Computed values

V2CP MAX phase by r2SCAN -> max. phonon frequency 665 cm⁻¹, average phonon wavenumber 371 cm⁻¹, Debye temperature ΘD based on the mean phonon frequency ⟨ω⟩ 711 K, widest phononic band gap 116 cm⁻¹, zero-point energy (ZPE) 68.9 meV per atom, isochoric specific heat capacity (298 K) 0.524 J/g·K
As3 Cd2 P1 Si2 (space group C2) by r2SCAN -> max. phonon frequency 467 cm⁻¹, maximum longitudinal phonon frequency at the Gamma point 467 cm⁻¹, average phonon wavenumber 212 cm⁻¹, Debye temperature ΘD based on the mean phonon frequency ⟨ω⟩ 407 K, widest phononic band gap 82 cm⁻¹, zero-point energy (ZPE) 39.5 meV per atom